Simulation summary

Calculations on Sc4SiN2S in P-6m2 with r²SCAN yield an absorptive part of the interband relative permittivity at 0.5 eV of 12, an absorptive part of the interband relative permittivity at 0.75 eV of 17, an absorptive part of the interband relative permittivity at 1 eV of 20, an absorptive part of the interband relative permittivity at 1.25 eV of 34, an absorptive part of the interband relative permittivity at 1.5 eV of 16 and an absorptive part of the interband relative permittivity at 2 eV of 8.7. Calculations on Sc2Pd2In in Immm with r²SCAN yield an absorptive part of the interband relative permittivity at 0.5 eV of 41, an absorptive part of the interband relative permittivity at 0.75 eV of 33, an absorptive part of the interband relative permittivity at 1 eV of 24, an absorptive part of the interband relative permittivity at 1.25 eV of 22, an absorptive part of the interband relative permittivity at 1.5 eV of 20 and an absorptive part of the interband relative permittivity at 2 eV of 14. Calculations on CaTiIr2Al in I-4m2 with r²SCAN yield an absorptive part of the interband relative permittivity at 3 eV of 13 and an absorptive part of the interband relative permittivity at 5 eV of 7.8. Calculations on VMnRh4Ga2 in P4/mmm with r²SCAN yield an absorptive part of the interband relative permittivity at 0.5 eV of 43, an absorptive part of the interband relative permittivity at 0.75 eV of 31, an absorptive part of the interband relative permittivity at 1 eV of 31, an absorptive part of the interband relative permittivity at 1.25 eV of 32, an absorptive part of the interband relative permittivity at 1.5 eV of 26 and an absorptive part of the interband relative permittivity at 2 eV of 25. Calculations on CaRu2GeC in Cmcm with r²SCAN yield an absorptive part of the interband relative permittivity at 0.5 eV of 47, an absorptive part of the interband relative permittivity at 0.75 eV of 34, an absorptive part of the interband relative permittivity at 1 eV of 38, an absorptive part of the interband relative permittivity at 1.25 eV of 30, an absorptive part of the interband relative permittivity at 1.5 eV of 20 and an absorptive part of the interband relative permittivity at 2 eV of 13. Calculations on UAuGa in P63/mmc with r²SCAN yield an absorptive part of the interband relative permittivity at 0.5 eV of 56, an absorptive part of the interband relative permittivity at 0.75 eV of 56, an absorptive part of the interband relative permittivity at 1 eV of 47, an absorptive part of the interband relative permittivity at 1.25 eV of 42, an absorptive part of the interband relative permittivity at 1.5 eV of 36 and an absorptive part of the interband relative permittivity at 2 eV of 30. With r²SCAN, we obtain for Ag6InGa in R-3 an absorptive part of the interband relative permittivity at 3 eV of 7.3 and an absorptive part of the interband relative permittivity at 5 eV of 3.3. With r²SCAN, we obtain for Nb2Fe3Ga in P63/mmc an absorptive part of the interband relative permittivity at 3 eV of 17 and an absorptive part of the interband relative permittivity at 5 eV of 9.0. With r²SCAN, we obtain for Mg4RhAu3 in P4/mmm an absorptive part of the interband relative permittivity at 3 eV of 5.7 and an absorptive part of the interband relative permittivity at 5 eV of 2.6. With r²SCAN, we obtain for Pd2SbTe2 in C2/m an absorptive part of the interband relative permittivity at 0.5 eV of 64, an absorptive part of the interband relative permittivity at 0.75 eV of 50, an absorptive part of the interband relative permittivity at 1 eV of 39, an absorptive part of the interband relative permittivity at 1.25 eV of 36, an absorptive part of the interband relative permittivity at 1.5 eV of 31 and an absorptive part of the interband relative permittivity at 2 eV of 20. With r²SCAN, we obtain for Ir5Sn6Bi in I4mm an absorptive part of the interband relative permittivity at 0.5 eV of 21, an absorptive part of the interband relative permittivity at 0.75 eV of 21, an absorptive part of the interband relative permittivity at 1 eV of 18, an absorptive part of the interband relative permittivity at 1.25 eV of 26, an absorptive part of the interband relative permittivity at 1.5 eV of 30 and an absorptive part of the interband relative permittivity at 2 eV of 24. With r²SCAN, we obtain for TiMnAl6 in P4/mmm an absorptive part of the interband relative permittivity at 0.5 eV of 41, an absorptive part of the interband relative permittivity at 0.75 eV of 31, an absorptive part of the interband relative permittivity at 1 eV of 30, an absorptive part of the interband relative permittivity at 1.25 eV of 31, an absorptive part of the interband relative permittivity at 1.5 eV of 29 and an absorptive part of the interband relative permittivity at 2 eV of 32. Calculations on SnNbTe2 in P-6m2 with r2SCAN+rVV10 yield an absorptive part of the interband relative permittivity at 3 eV of 11 and an absorptive part of the interband relative permittivity at 5 eV of 9.7. Calculations on ScHfRhPt in F-43m with r²SCAN yield an absorptive part of the interband relative permittivity at 3 eV of 6.7 and an absorptive part of the interband relative permittivity at 5 eV of 13. With r²SCAN, we obtain for BaGa2Al2 in I4/mmm an absorptive part of the interband relative permittivity at 3 eV of 19 and an absorptive part of the interband relative permittivity at 5 eV of 4.7. Calculations on PtHg2 in P4/mmm with r²SCAN yield an absorptive part of the interband relative permittivity at 3 eV of 8.5 and an absorptive part of the interband relative permittivity at 5 eV of 6.8.